First-principles data

Calculations on the transition state of the gas-phase oxygen transfer RuH2(PF3)3 + N2O → RuH2(O)(PF3)3 + N2 (singlet path) with ωB97X-D3(BJ) yield a length of the N-O bond being cleaved of 1.66 Å, a Mayer bond order of the breaking N–O bond of 0.49, a forming Ru–O bond length of 2.00 Å and a Mayer bond order (MBO) of the Ru–O bond being formed of 0.77.